DFT results

InAs, slab model of the (110) surface, around 13 angstroms thick, outermost arsenic swapped out for phosphorus; PBE; ionization potential (IP): 5.0 eV
In₅GaSe₆, freestanding sheet; PBE+D3(BJ) (remark: doubtful); ionization potential (IP): 6.0 eV
MgHgZnS₃(112̄0) (No. 156), slab thickness = 4.0 Å; RPBE+U; ionization potential (IP): 6.2 eV
α-cristobalite SiO₂(001) (No. 92), slab thickness = 8.9 Å; PW91; ionization potential (IP): 8.2 eV [experiment: SiO2 (amorphous): ionisation energy = 9.4 eV]
PbSnSTe (R3m), (11-20) surface, 8.8 Å film; PBE; ionization potential (IP): 4.6 eV
Bi₅SbTe₉ (No. 8), freestanding sheet, 1 monolayer; PBE+D3(BJ); ionization potential (IP): 5.2 eV
CdCl₂(001) (No. 58), slab thickness = 3.9 Å; rSCAN; ionization potential (IP): 8.3 eV
O1-NiO2 (P-3m1), sheet, 1 layer; PBE+D2; ionization potential (IP): 8.0 eV
beta-TaNO(010), slab thickness = 5.1 Å; PBE; ionization potential (IP): 3.3 eV
Cs₂GeCl₆(111) (No. 225), slab thickness = 11.8 Å; revPBE; ionization potential (IP): 6.5 eV
ordered In₀.₅Ga₀.₅Te₀.₅Se₀.₅, freestanding sheet; HSE06 (remark: doubtful); ionization potential (IP): 5.8 eV
Ta₂O₅(010) (No. 59), slab thickness = 19.5 Å; revTPSS; ionization potential (IP): 5.6 eV
2H-SnS₂ (No. 164), freestanding sheet, 3L; LDA; ionization potential (IP): 6.8 eV [experiment: SnS2 (P-3m1): ionisation energy = 6.44 eV (single crystal, 300 K, slight surface contamination, possible band bending, XPS)]
ZrSSe (No. 156), freestanding sheet, 2L; HSE06@PBE (remark: doubtful); ionization potential (IP): 6.2 eV
HfThSi₂O₈(100) (No. 119), slab thickness = 3.4 Å; r2SCAN+rVV10; ionization potential (IP): 7.3 eV
Ga2PSb (Pmn21), (100) surface, 8.3 Å film; PBE+D3(BJ); ionization potential (IP): 5.1 eV
Hg5SSe2Te2 (R3m), (11-20) surface, 9.0 Å film; PBE; ionization potential (IP): 5.2 eV
BiSbS₃ (No. 160), freestanding sheet, 1 monolayer; PBE0@PBE (remark: doubtful); ionization potential (IP): 6.7 eV
KYS₂(112̄0) (No. 166), slab thickness = 6.1 Å; HSE06@PBE; ionization potential (IP): 5.0 eV
RbAuS(100) (No. 63), slab thickness = 16.5 Å; PBEsol; ionization potential (IP): 4.2 eV
LaYO₃(112̄0) (No. 164), slab thickness = 3.8 Å; PBE; ionization potential (IP): 4.2 eV
In₂GaSe₃ (No. 8), freestanding sheet, 1 monolayer; HSE06@PBE (remark: doubtful); ionization potential (IP): 6.3 eV
CdPbSeTe(112̄0) (No. 156), slab thickness = 6.9 Å; PBEsol; ionization potential (IP): 5.0 eV
SrH2, (001) film, about 14 Å thick; HSE06; ionization potential (IP): 4.8 eV